gaseous MoCl4(NMe2), name: tetrachloro(dimethylamido)molybdenum / G0W0@ωB97X-D3(BJ)//ωB97X-D3(BJ) (remark: not checked against measurements) / binding energy of occupied level 13, counted from the highest, with levels of like energy grouped: 14.2 eV / binding energy of occupied level 14, counted from the highest, with levels of like energy grouped: 14.6 eV / binding energy of occupied level 15, counted from the highest, with levels of like energy grouped: 15.2 eV / binding energy of occupied level 16, counted from the highest, with levels of like energy grouped: 16.8 eV / binding energy of occupied level 17, counted from the highest, with levels of like energy grouped: 17.0 eV / binding energy of occupied level 18, counted from the highest, with levels of like energy grouped: 17.3 eV
gaseous P(tBu)Cl2, name: (tert-butyl)dichlorophosphine / G0W0@ωB97X-D3(BJ)//ωB97X-D3(BJ) / binding energy of occupied level 13, counted from the highest, with levels of like energy grouped: 17.8 eV
gaseous RuClBr2, name: dibromochlororuthenium / G0W0@ωB97X-D3(BJ)//ωB97X-D3(BJ) (remark: not checked against measurements) / binding energy of occupied level 13, counted from the highest, with levels of like energy grouped: 12.9 eV / binding energy of occupied level 14, counted from the highest, with levels of like energy grouped: 13.1 eV / binding energy of occupied level 15, counted from the highest, with levels of like energy grouped: 13.2 eV / binding energy of occupied level 16, counted from the highest, with levels of like energy grouped: 13.6 eV / binding energy of occupied level 17, counted from the highest, with levels of like energy grouped: 13.7 eV / binding energy of occupied level 18, counted from the highest, with levels of like energy grouped: 13.9 eV
gaseous IrF3, name: iridium trifluoride / G0W0@ωB97X-D3(BJ)//ωB97X-D3(BJ) (remark: not checked against measurements) / binding energy of occupied level 13, counted from the highest, with levels of like energy grouped: 17.2 eV / binding energy of occupied level 14, counted from the highest, with levels of like energy grouped: 18.0 eV / binding energy of occupied level 15, counted from the highest, with levels of like energy grouped: 18.3 eV / binding energy of occupied level 16, counted from the highest, with levels of like energy grouped: 18.8 eV / binding energy of occupied level 17, counted from the highest, with levels of like energy grouped: 36.4 eV / binding energy of occupied level 18, counted from the highest, with levels of like energy grouped: 37.2 eV